Simulation summary

- PbPtTe (No. 198): DFT (r2SCAN) formation enthalpy -0.42 eV per atom
- Gd2W4O15 (P21/c): r²SCAN+U+rVV10 formation enthalpy -2.61 eV per atom
- OsTa2W (No. 225): DFT (r2SCAN) formation enthalpy -0.35 eV per atom
- Au2Ca5N4 (No. 130): DFT (r2SCAN) formation enthalpy -0.82 eV per atom
- Na4S5Zn3 (No. 62): DFT (r2SCAN) formation enthalpy -1.15 eV per atom
- ordered Cd0.25Zn0.75Se (No. 121): DFT (r2SCAN) formation enthalpy -0.82 eV per atom
- AsPSr3 (No. 62): DFT (r2SCAN) formation enthalpy -1.32 eV per atom
- InNb3O9 (No. 26): DFT (r2SCAN) formation enthalpy -2.65 eV per atom
- Ag3AsPd6 (No. 12), spin-unpolarized: DFT (r2SCAN) formation enthalpy -0.16 eV per atom
- In2Na3Sn (No. 141): DFT (r2SCAN) formation enthalpy -0.20 eV per atom
- AuPt2 (No. 164): DFT (r2SCAN) formation enthalpy 0.04 eV per atom
- LiNaSe2Zn (No. 156): DFT (r2SCAN) formation enthalpy -1.17 eV per atom
- ordered Hg0.75Zn0.25Te (No. 215): HSEsol formation enthalpy -0.34 eV per atom
- CaGa4O7 (C2/c): hybrid DFT (HSE06) formation enthalpy -2.19 eV per atom
- Al2Ga4O9 (No. 165): DFT (r2SCAN) formation enthalpy -2.47 eV per atom
- PrIr3Be2 (P6/mmm): DFT (r2SCAN) formation enthalpy -0.68 eV per atom
- Cu7Ge3 (No. 12): DFT (r2SCAN) formation enthalpy 0.09 eV per atom
- As4BeCdGe2 (No. 82): hybrid DFT (HSE06) formation enthalpy -0.15 eV per atom
- B1 IRb: r²SCAN+rVV10 formation enthalpy -1.71 eV per atom [lab value: formation enthalpy -79 kcal/mol (298 K)]
- HfNbSn (No. 139): DFT (r2SCAN) formation enthalpy -0.35 eV per atom
- AgAs2In3Te2 (No. 115): hybrid DFT (HSE06) formation enthalpy -0.37 eV per atom
- Ag2ClNO3 (No. 62): r²SCAN+rVV10 formation enthalpy -0.44 eV per atom
- B2 AlRu (No. 221): DFT (r2SCAN) formation enthalpy -0.71 eV per atom [lab value: formation enthalpy -120 kJ/mol, or -0.64 eV/atom]
- stillwellite-type BLaO5Si (No. 144): hybrid DFT (HSE06) formation enthalpy -3.14 eV per atom
- Hf2PSe2 (No. 166): r²SCAN+rVV10 formation enthalpy -1.50 eV per atom
- ClZr (No. 166): r²SCAN+D4 formation enthalpy -1.58 eV per atom [lab value: formation enthalpy -63 kcal/mol (single crystal, 298.15 K)]
- NaNb3O8 (No. 72): DFT (r2SCAN) formation enthalpy -2.83 eV per atom
- Cd3STe2 (No. 156): hybrid DFT (HSE06) formation enthalpy -0.61 eV per atom
- K3BS3 (P21/c): hybrid DFT (HSE06) formation enthalpy -1.13 eV per atom
- ZnNi3B4O10 (P1): r²SCAN+U formation enthalpy -2.09 eV per atom
- CdSb2 (No. 98): r²SCAN+rVV10 formation enthalpy -0.04 eV per atom
- Cl9K2Nb3 (No. 12): r²SCAN+rVV10 formation enthalpy -1.83 eV per atom